DFT results

PBEsol predicts that ordered Sn$_{0.5}$Si$_{0.5}$O$_{2}$ in C2 (remark: doubtful) has a calculated density of 3.219 g/cm³ and an average of the 4 shortest interatomic distances from the Sn site of 1.936 angstrom. rev-vdW-DF2 gives Ge$_{3}$O$_{8}$Pb$_{3}$Zn$_{2}$ in P4mm (remark: doubtful: the gap is so narrow that the bands may be inverted) an electron effective mass of 0.59 m0.